Calculated properties

Q: What does optB86b-vdW give for Co8Sb3As (P4mm) (no spin) (remark: doubtful: it includes the strain energy of another functional's geometry)?
A: The E − E(FM start) is 18.18 meV per Co atom.